Computed values

β-Ga2O3 in C2/m, Se on O's site, threefold (two octahedral Ga neighbors) O site, charge +2, Se relaxed off the site
functional: GGA-PBEsol
on-site force constant of Se along the softest direction: 9.8 eV/Å²
intermediate principal on-site spring constant k_mid of selenium: 17.9 eV/Å²
on-site force constant of Se along the stiffest direction: 19.1 eV/Å²